{"compound": "Cd4SeTe3", "space_group": "R3m", "method": "SevenNet-l3i5 (machine-learned potential)", "total energy with respect to the Pm structure [meV per atom]": -3.86}
{"compound": "rhombohedral RhCo", "space_group": "R-3m", "method": "PET-OMat-S (machine-learned potential)", "total energy with respect to the Pm structure [meV per atom]": 5.15}